First-principles data

reduced-density amorphous InGaZnO4 (ρ = 5.53 g cm⁻³), O atom (bonded to 2 Ga; to 1 In and 3 Ga without the defect; 2.39 Å from the defect) at an O vacancy (charge 0; the missing O was bonded to 2 In and 2 Ga; nearest metals Ga at 1.7 Å, In at 1.8 Å, In at 2.4 Å, Ga at 2.5 Å and In at 3.3 Å) by LAK on r2SCAN geometries (remark: such values missed their lab check; a learned potential made the glass) -> quadrupole coupling C_Q of ¹⁷O 3.73 MHz